HfZrO4 in Pc, C on O's site next to Mg on Hf's site, polar orthorhombic phase, Hf and Zr in alternate (001) planes, charge -2, on the O site with 2 Hf at 2.04 to 2.14 Å and 1 Zr at 2.17 Å by r2SCAN (remark: such values missed their lab check, which had only other elements) => Zr 3d XPS binding energy shift from the pristine host (initial-state approximation, one atom 2.6 Å away from the defect center) -1.09 eV, Hf 4f XPS binding energy shift from the pristine host (initial-state approximation, one atom 3.0 Å away from the defect center) -0.68 eV, Zr 3d XPS binding energy shift from the pristine host (initial-state approximation, one atom 3.1 Å away from the defect center) -0.65 eV, Zr 3d XPS binding energy shift from the pristine host (initial-state approximation, one atom 4.2 Å away from the defect center) -0.34 eV
monoclinic ZrO2 in P21/c, Si_Zr–Sc_Zr pair, charge -1 by r2SCAN (remark: such values missed their lab check, which had only other elements) => Zr 3d XPS binding energy shift from the pristine host (initial-state approximation, one atom 3.2 Å away from the defect center) -0.05 eV, Zr 3d XPS binding energy shift from the pristine host (initial-state approximation, one atom 3.8 Å away from the defect center) -0.38 eV, Zr 3d XPS binding energy shift from the pristine host (initial-state approximation, one atom 4.3 Å away from the defect center) -0.21 eV, Zr 3d XPS binding energy shift from the pristine host (initial-state approximation, one atom 5.5 Å away from the defect center) -0.36 eV